DFT results

[PBEsol] Ag2PbGeTe4 (Ama2, #40), -0.8% equibiaxial strain in (001): energy relative to the unstrained cell = 0.588 meV/atom, mean in-plane stress, positive in tension = -0.361 GPa
[PET-MAD-S 1.6 (machine-learned potential)] SnSi7C8 (P3m1, #156), +2.4% equibiaxial strain in (0001): energy relative to the unstrained cell = 19.80 meV/atom, mean in-plane stress, positive in tension = 11.55 GPa
[MACE-MPA-0 (machine-learned potential)] Co2PtNiSi4 (Pm, #6), shear strain of +6.75% between the [100] and [010] directions: energy relative to the unstrained cell = 19.28 meV/atom, shear stress = 7.065 GPa
[PET-MAD-S 1.6 (machine-learned potential)] sylvanite AuAgTe4, -4.5% equibiaxial strain in (100): energy relative to the unstrained cell = 25.03 meV/atom, mean in-plane stress, positive in tension = -3.197 GPa
[r2SCAN+rVV10] In2NP (Pmc21), +2% uniaxial strain along [100]: energy relative to the unstrained cell = 2.893 meV/atom, uniaxial stress, positive in tension = 2.308 GPa
[PBEsol+D3(BJ)] Al2AsSb (R3m), -1% biaxial strain in the (11-20) plane: energy relative to the unstrained cell = 1.957 meV/atom, mean in-plane stress, positive in tension = -1.309 GPa
[PET-OMat-S (machine-learned potential)] NiAl7 (P-6m2, #187), +2.25% equibiaxial strain in (0001): energy relative to the unstrained cell = 5.918 meV/atom, mean in-plane stress, positive in tension = 2.529 GPa
[PBE] Tl9Sb2AsS9 (P3m1), +2% biaxial strain in the (11-20) plane: energy relative to the unstrained cell = 1.215 meV/atom, mean in-plane stress, positive in tension = 0.344 GPa
[PET-OMAD-S (machine-learned potential)] MgPbO2 (P4/nmm), -0.8% uniaxial strain along [001]: energy relative to the unstrained cell = 0.156 meV/atom, uniaxial stress, positive in tension = -0.307 GPa
[MACE-MPA-0 (machine-learned potential)] Si2CGe (R3m, #160), uniaxially strained by +1% along [0001]: energy relative to the unstrained cell = 0.381 meV/atom, uniaxial stress, positive in tension = 0.694 GPa
[PET-MAD-S 1.6+D3(BJ) (machine-learned potential)] TiSnTeSSe2, sheet, +2% biaxial strain in its plane: energy relative to the unstrained cell = 6.972 meV/atom, mean in-plane stress, positive in tension = 1.346 N/m
[Tersoff (force field)] Ge3Si5 (Amm2, #38), +1% equibiaxial strain in (100): energy relative to the unstrained cell = 2.478 meV/atom, mean in-plane stress, positive in tension = 1.865 GPa
[PET-OMAD-S (machine-learned potential)] HfZrTiN3 (P-6m2, #187), +0.5% equibiaxial strain in (0001): energy relative to the unstrained cell = 0.917 meV/atom, mean in-plane stress, positive in tension = 2.700 GPa
[PBEsol] anatase titanium dioxide (I41/amd, #141), uniaxial strain ∥ [110]: +1%, transverse dimensions constant: energy relative to the unstrained cell = 1.106 meV/atom, uniaxial stress, positive in tension = 3.082 GPa
[LDA] PbGePBr (Pmn21, #31), -1% equibiaxial strain in (010): energy relative to the unstrained cell = 1.369 meV/atom, mean in-plane stress, positive in tension = -0.934 GPa
[r²SCAN] Ti3Nb2N5 (Immm, #71), -1% equibiaxial strain in (001) (remark: doubtful): energy relative to the unstrained cell = 3.478 meV/atom
[LDA] SnSiGe2 (P3m1, #156), +0.8% equibiaxial strain in (0001): energy relative to the unstrained cell = 1.446 meV/atom, mean in-plane stress, positive in tension = 1.179 GPa
[PET-OMat-S (machine-learned potential)] Ge2SSe, sheet, -2.4% biaxial strain in its plane: energy relative to the unstrained cell = 7.679 meV/atom, mean in-plane stress, positive in tension = -1.313 N/m
[SevenNet-l3i5 (machine-learned potential)] Cd5SeTe4 (I4/mmm, #139), uniaxial strain ∥ [110]: +2%, transverse dimensions constant: energy relative to the unstrained cell = 2.516 meV/atom, uniaxial stress, positive in tension = 1.388 GPa
[PBEsol] BaSnN2C2S2Cl2 (Pm, #6), +1.6% equibiaxial strain in (001), other strain components zero: energy relative to the unstrained cell = 1.967 meV/atom, mean in-plane stress, positive in tension = 1.025 GPa
[PBEsol] Ga2O3 (R-3), -1.2% uniaxial strain along [0001]: energy relative to the unstrained cell = 1.012 meV/atom, uniaxial stress, positive in tension = -2.689 GPa
[SevenNet-l3i5 (machine-learned potential)] Y3Sc4N7 (Cm, #8), -3% equibiaxial strain in (001): energy relative to the unstrained cell = 29.11 meV/atom, mean in-plane stress, positive in tension = -12.39 GPa
[PBEsol] Ge3Si7 (Imm2), +0.8% biaxial strain in the (001) plane: energy relative to the unstrained cell = 1.290 meV/atom, mean in-plane stress, positive in tension = 1.231 GPa
[PBE+D4] w-BN (P63mc), +2.4% biaxial strain in the (0001) plane, other dimensions held: energy relative to the unstrained cell = 21.41 meV/atom, mean in-plane stress, positive in tension = 23.39 GPa